| Compound | Space group | System | experiment | Method | Remark | Result |
|---|---|---|---|---|---|---|
| rock-salt NaCl | Fm-3m | (110) surface, 18.1 Å film | NaCl (Fm-3m): ionisation energy = 8.54 eV (photoelectric threshold) | PBE | - | ionization potential 6.27 eV |
| MoSiC2 | P3m1 | B_Si (site 2 of 2), 1 in 8 | - | r²SCAN | - | a 3.102 Å; lattice parameter c 10.87 Å; mean distance between the dopant and its 4 nearest neighbours 1.772 Å; atomic volume change ΔΩ/Ω0 -1.890 % |
| thenardite (disodium sulfate) | Fddd | (010)-oriented surface, 9.8 Å film | - | rSCAN | - | ionization potential 7.01 eV |
| Sc2AlN3 | P-3m1 | (10-10) surface, 10.8 Å film | - | LDA | doubtful: it includes the strain energy of another functional's geometry | E_surf 3.34 J/m2 |
| Ga3AlP2As2 | Cm | - | - | PBE | doubtful: it includes the strain energy of another functional's geometry | heat of formation -0.43 eV atom⁻¹ |
| (110)-oriented MoNi4 surface | I4/m | 12.2 Å film | - | PET-OMat-S (machine-learned potential) | - | E_surf 2.57 J/m2 |
| iron monosilicide | - | (10-10) slab, about 7 Å thick, with Pb for the outermost Si | - | PBE | - | net magnetization 0.64 μB/atom |
| MoSn3S8 | R-3m | Br_S (next to 3 Sn), 6.25% Br | - | MS2 | doubtful | mean density of states in a window of roughly ±0.4 eV centred on EF 0.295 states/eV per atom |
| γ-Ge3N4 | Fd-3m | - | a = 8.213 Å (γ, spinel) | LDA | - | a 8.175 Å |
| barium monotelluride | - | (110) slab, about 10 Å thick | - | HSE06@PBE | - | calculated direct band gap 2.483 eV |
| (11-20)-oriented CuPt-ordered Ga2PAs surface | R3m | 3.9 Å film | - | PBEsol+D3 | - | electron affinity χ 3.78 eV |
| Rh | Fm-3m | (001) surface, 23.0 Å film | - | MEAM (force field) | - | E_surf 2.91 J/m2 |
| rock-salt ZrN | Fm-3m | (001) surface, 11.4 Å film | - | PW91 | - | mean density of states in a window of roughly ±0.2 eV centred on EF 0.343 states/eV per atom |
| (110)-oriented bcc indium metal surface | - | 13.5 Å film | In (phase not stated): mean surface energy = 0.674 J/m² (high temperature, printed temperature unit doubtful) | RPBE | doubtful: it includes the strain energy of another functional's geometry | E_surf 0.20 J/m2 |
| In5Sn | R32 | neutral Sn_In (next to 10 In and 2 Sn), under +2% of biaxial strain in the (0001) plane, 24-atom cell | - | PBEsol | - | mean density of states in a window of roughly ±0.4 eV centred on EF 0.476 states/eV per atom |
| WMoSi4 | P4/mmm | vanadium-for-W substitution, 1 in 4 | - | PBE | - | a 3.212 Å; lattice parameter c 7.871 Å; mean distance between the dopant and its 10 nearest neighbours 2.593 Å; atomic volume change ΔΩ/Ω0 -0.755 % |
| Ti2NbCN2 | P-3m1 | - | - | PBE | - | heat of formation -1.24 eV atom⁻¹ |
| Heusler MnCo2Ge | - | - | - | PET-OMat-S (machine-learned potential) | - | atomic volume 11.8 Å^3/atom |
| Al4AsSb3 | Cm | neutral v_As, 32-atom cell | - | PBEsol | doubtful: the moment doesn't fit the electron count, so bands are partly filled on this k-mesh | cell spin magnetic moment 0.663 μ_B; max. atomic spin moment ms 0.039 μ_B |
| Li2InFeO4 | F222 | Co_Fe, 1 in 4 | - | PBE | - | a 5.969 Å; length of lattice vector b 5.975 Å |
| (11-20)-oriented hexagonal vanadium diboride surface | - | 6.0 Å film | VB2 (P6/mmm): work function = 3.88 eV | PBEsol | - | work function φ 5.40 eV |
| HfSi2N4 | P21/m | - | - | PBEsol | - | atomic volume 12.2 Å^3/atom |
| Ta2WN3 | - | (10-10) slab, about 9 Å thick (on the ordered crystal's own axes), with C for the outermost N | - | PBEsol | - | work function φ 4.71 eV |
| AuCu2AsSe3S | Cm | - | - | PBE | - | heat of formation -0.06 eV atom⁻¹ |
| (010)-oriented GeSiO4 surface | P21/c | 8.7 Å film | - | r²SCAN | - | electron affinity χ 5.47 eV |
| wurtzite aluminium nitride | - | - | band gap = 6.2 eV (wurtzite, 300 K, direct) | PBE0@PBE | - | calculated largest energy gap near the Fermi level 6.372 eV; calculated E_gap (HOMO-LUMO) 6.372 eV |
| Bi3SbS2Te4 | - | 2D sheet | - | PBE | doubtful | ionization potential 5.03 eV |
| Zn4Se2TeS | I-42m | (100) surface, 5.7 Å film | - | PBEsol | - | calculated direct band gap 2.087 eV |
| BeZnO2 | I-42d | - | - | PBE | - | a 4.301 Å; lattice parameter c 8.017 Å |
| MgZnO2 | P3m1 | neutral v_Zn (site 2 of 2), 32-atom cell, from the pure elements | - | SevenNet-l3i5 (machine-learned potential) | - | formation enthalpy 5.54 eV |
| ZnCd3Te4 | P-43m | - | - | PBEsol | doubtful | low-frequency dielectric constant 12.4 |
| PdPtGe2 | Pmn21 | - | - | PBEsol | - | mean density of states in a window of roughly ±0.4 eV centred on EF 0.277 states/eV per atom; enthalpy of mixing ΔH_mix from the Pnma end members PtGe and PdGe -11.16 meV per atom |